First-principles data

When the removal of one surface atom as H2O(g) on amorphous HfO2 with 6.7 OH per nm², after adsorbing 3.3 HCl per nm² (1.20 nm² cell) is calculated with HSE06//r2SCAN+rVV10 (remark: not checked against measurements; a rebuilt layer, which a real surface needn't reach; an upper bound; one patch of a glass that a learned potential made), the removal energy (at the easiest site found, with any ligands taken from the surface) is 0.58 eV. We ran rev-vdW-DF2//r2SCAN+rVV10 on the removal of one surface atom as CuO(g) on O adsorbed on clean Cu(100), coverage 23.7 nm⁻² (surface unit cell of 1.01 nm²) (remark: not checked against measurements; a rebuilt layer, which a real surface needn't reach; an upper bound; its electronic state is in doubt; r2SCAN+rVV10's magnetism here may be an artefact) and found that its removal energy (at the easiest site found, with any ligands taken from the surface) is 5.44 eV.